DFT results

With DFT-r2SCAN, we obtain for Hf3Fe2Si3 (Cmcm, no. 63) a Hf 5d projected DOS at the Fermi level (states/eV per Hf atom) of 0.48, a Fe 3d projected DOS at the Fermi level (states/eV per Fe atom) of 0.72 and a Si 3p projected DOS at the Fermi level (states/eV per Si atom) of 0.085.

Calculations on Sr2Pd3GaSi4 (P-4m2, no. 115) with DFT-r2SCAN yield a Re(ε) at 633 nm of -4.3 and an optical dielectric constant (imaginary part, 633 nm) of 12.

With DFT-r2SCAN, we obtain for CaIrAs (Cmcm, no. 63) an ε″ (interband, 3 eV) of 8.5 and an ε″ (interband, 5 eV) of 8.5.

With DFT-r2SCAN, we obtain for ThRhAl (P-62m, no. 189) a bulk modulus B_0 of 124 GPa.

With DFT-r2SCAN, we obtain for Nb2V2GeSi (P4mm) an avg. Im ε_inter for λ from 800 to 2500 nm of 43.

Calculations on Bi2InSe4 (R-3m, no. 166) with r2SCAN+rVV10 (remark: metallic, and in good metals electrons carry most of the heat) yield an electronic thermal conductivity at 300 K from the Wiedemann–Franz law (PBEsol+SOC) of 2.7 W/m·K, a Pugh's ductility index (B/G) of 3.03, a longitudinal sound velocity of 2.68 km s⁻¹, a shear sound velocity of 1.28 km s⁻¹, a mean sound speed of 1.44 km s⁻¹, a T_Debye of 142 K and a minimum lattice contribution to the thermal conductivity of 0.32 W/m·K.

Calculations on HfTi2Te6 (P-31m) with r2SCAN+rVV10 yield a computed band gap of 0.00 eV.

With DFT-r2SCAN, we obtain for ScTi4N5 (Immm, no. 71) a N(E_F) of 0.37 per eV per atom.

Calculations on SrPdAgAs2 (P4/nmm, no. 129) with DFT-r2SCAN (remark: metallic, and in good metals electrons carry most of the heat) yield a Pugh's ductility index (B/G) of 2.64, a longitudinal sound velocity of 4.14 km s⁻¹, a shear sound velocity of 2.08 km s⁻¹, a mean sound speed of 2.33 km s⁻¹, a T_Debye of 251 K and a minimum lattice contribution to the thermal conductivity of 0.61 W/m·K.

With DFT-r2SCAN, we obtain for LaSc2Se4 (Cmcm, no. 63) an ε″ (interband, 3 eV) of 4.5 and an ε″ (interband, 5 eV) of 8.4.

With DFT-r2SCAN, we obtain for Ca3Cd2Ga (P-3m1) an average volume per atom of 26.6 Å³ per atom.

Calculations on SrCu2SiS4 (I-42m, no. 121) with DFT-r2SCAN yield a formation enthalpy of -1.03 eV per atom.